Calculated properties

## La2Pd6Sb [Fm-3m, no. 225]
r²SCAN results
energy of formation: -0.79 eV/atom